Computed values

manganese iron gallium sulfide Mn₂Fe₃GaS₈ (R3̄m) by PBEsol -> bulk modulus 85 GPa
Ag₂CdSiS₂Se₂ (C2), -0.8% uniaxial strain along [010] by r²SCAN -> theoretical band gap 1.10 eV
intermetallic Mg₅Zr₄ (I4/mmm), +2% biaxial strain in the (110) plane, other dimensions held by EAM (force field) -> energy relative to the unstrained cell 9.051 meV/atom, mean in-plane stress, positive in tension 3.080 GPa
zinc molybdenum oxide Zn₂MoO₄ (C2/c) by r²SCAN -> longest distance from Mo to its first shell of neighbours 1.883 Å
CrAg3Te4 (P-43m) by MACE-MPA-0 (machine-learned potential) -> shear modulus (Hill average) 3.84 GPa, Young's modulus (Hill average) 10.54 GPa, elastic constant C11 16.30 GPa, elastic constant C12 12.57 GPa, elastic constant C44 6.20 GPa, Poisson's ratio (Hill average) 0.373
Mg3STe2 (P3m1) by PBEsol -> density 3.389 g/cm³, mean distance to the nearest neighbour 2.607 Å, lattice constant a 4.374 Å, lattice constant c 21.30 Å, mean distance from the Mg site to its 4 nearest neighbours 2.681 Å
manganese telluride MnTe₂ (P6₃mc) by MS-B86bl -> density of states within about 0.2 eV of the Fermi level 0.423 states/eV per atom, spin polarisation near the Fermi level 66.98 %, largest spin moment on one atom 3.509 μB [experimental value: MnTe2 (pyrite, Pa-3): ordered moment = 5 μB (for Mn)]
alpha-N (Pa-3), -1.2% uniaxial strain along [110] by rev-vdW-DF2 -> density 1.118 g/cm³, mean distance to the nearest neighbour 1.111 Å, shortest distance from N to its first shell of neighbours 1.111 Å, longest distance from N to its first shell of neighbours 1.111 Å, mean transverse strain 0.557 % [experimental value: unstrained N2 (face-centred cubic, Pa-3): density = 1.026 g/cm³ (single crystal)]
Bi₂TeO₆ (Aea2) by r²SCAN -> mean electron mass 0.49 electron masses
Ba₂CuFeO₃S (P4/nmm) by PBEsol -> reflectance at 589 nm 23.76 %, refractive index at 589 nm 2.844, extinction coefficient at 589 nm 0.381, refractive index at 193 nm 2.205, extinction coefficient at 193 nm 1.014
intermetallic MgTi₃Co₄ (R3̄m) by EAM (force field) -> shear modulus (Hill average) 25.55 GPa, Young's modulus (Hill average) 71.73 GPa, elastic constant C11 204.3 GPa, elastic constant C12 98.88 GPa, elastic constant C13 77.03 GPa, elastic constant C33 204.3 GPa
PdPtOCl₂ (C2/c) by PBEsol+DMFT (remark: doubtful: the result may have an error that comes from the set-up or the analysis) -> theoretical band gap 0.00 eV